First-principles data

According to PBEsol on HSE06 geometries, N substituting for O adjacent to Zr substituting for Hf (N_O–Zr_Hf) in m-hafnium oxide (charge +2, spin 1/2, on the O site with 3 Hf at a mean 2.08 Å, about C1 symmetry, nucleus: Hf with 7 O at 2.06 to 2.28 Å, 3.09 Å from the atom with the most spin) (remark: the isotropic part lacks core polarization) has a ¹⁷⁷Hf isotropic hyperfine parameter a_iso of 19.6 MHz and a ¹⁷⁷Hf dipolar HFC A_dip (A∥ = A_iso + 2A_dip) of 1.95 MHz.